DD-r2SCAN run on monoclinic HfO2, Hf-site Cr, μ_tot(q = -1) = 3 μB, μ_tot(q = -2) = 4 μB (remark: one vibration describes it poorly; from an extrapolated curve; such barriers missed their lab check, and real ones can be far lower) finished: classical barrier to electron trapping by the defect in charge state -1, from configuration-coordinate curves = 0.01 eV
HISS run on beta-Si3N4, Si antisite on the N site, 3-fold Si-coordinated N site, mean distance 1.74 Å, total magnetic moment 1 μB for q = 0 and 0 μB for q = -1, metastable configuration for q = 0 (remark: one charge is never the lowest (negative U); from an extrapolated curve; such barriers missed their lab check, and real ones can be far lower) finished: classical hole-capture energy barrier from the crossing of the configuration-coordinate curves, initial charge -1 = 1.94 eV
HISS run on β-Ga2O3, O-site Te, 4-fold Ga-coordinated O site, mean distance 2.01 Å, total magnetic moment 0 μB for q = +6 and 1 μB for q = +5, metastable configuration for q = +5 (remark: it has rearranged away from the named sites; the same atoms are lower as another defect; one charge is never the lowest (negative U); an unsure charge correction; one vibration describes it poorly; the host also self-traps holes; such barriers missed their lab check, and real ones can be far lower) finished: classical hole-capture energy barrier from the crossing of the configuration-coordinate curves, initial charge +5 = 0.07 eV
HSE run on 4H-SiC (space group P63mc), vacancy of Si, on the quasi-cubic site of Si, net spin 3 μB at charge -1 and 2 μB at charge -2, in a metastable form at charge -1 (remark: from an extrapolated curve; such barriers missed their lab check, and real ones can be far lower) finished: classical barrier to electron trapping by the defect in charge state -1, from configuration-coordinate curves = 0.20 eV